First-principles data

We ran rigid-ion Morse (force field) on Sc₂O₃ [C2/m] (-3.6% uniaxial strain along [001]) and found that its E(ε) − E(0) is 13.06 meV/atom and its uniaxial stress (tension positive) is -9.331 GPa. When ZnCdSeTe [P3m1] (+3% biaxial strain in the (10-10) plane, other dimensions held) is calculated with PBEsol+D3(BJ) (remark: doubtful: it includes the strain energy of another functional's geometry), the E(ε) − E(0) is 55.45 meV/atom.